First-principles data

Compound, Space group, System, Method, Remark, Result
YbAuIn2, Cmcm, "(001) surface, 15.0 Å film", HSE06, -, computed bandgap 0.00 eV
AuPdPt2Mg4, R-3m, "(10-10)-oriented surface, d_slab = 5.2 Å", BEEF-vdW, doubtful: it includes the strain energy of another functional's geometry, γ_surf 1.22 J/m2
MnTiO4, Cccm, -, r2SCAN+rVV10, -, largest local spin magnetic moment μ_spin 2.604 μB
Al2V6C, Immm, "neutral vacant vanadium site (14-fold site), 36-atom supercell, referenced to the pure elements", r2SCAN, -, formation energy 3.38 eV
CaZnOS, P63mc, "(11-20) surface, 7.5 Å film", LDA, -, valence band maximum below the vacuum level 5.41 eV
cubic BaZrO3, Pm-3m, "Co substituting for Zr, 1 in 8", LDA+U, doubtful, net μ_spin per cell 5 μB; largest local spin magnetic moment μ_spin 3.232 μB
TlAcSe2, R-3m, "(11-20)-oriented surface, d_slab = 13.5 Å", r2SCAN, -, γ_surf 0.60 J/m2
Ba2CN2BrI, Cm, "oxygen incorporated on the nitrogen sublattice (site 1 of 2), substituted fraction x = 1/8", PBEsol, "doubtful: the moment doesn't fit the electron count, so bands are partly filled on this k-mesh", net μ_spin per cell 0.780 μB; largest local spin magnetic moment μ_spin 0.043 μB
Nb2CrRuN2, P4mm, "(110) surface, 8.5 Å film", BEEF-vdW, doubtful: it includes the strain energy of another functional's geometry, γ_surf 1.86 J/m2
Pd3Ti3Ge2Si, P-62m, -, TM, doubtful: it includes the strain energy of another functional's geometry, heat of formation -0.82 eV per atom
NpSeO5, P21/m, -, HISS, -, magnetic moment per atom 0.14 Bohr magnetons per atom
Al2ZnPt3Zr3, Amm2, "(010)-oriented surface, d_slab = 12.2 Å", HSE06, -, workfunction 3.97 eV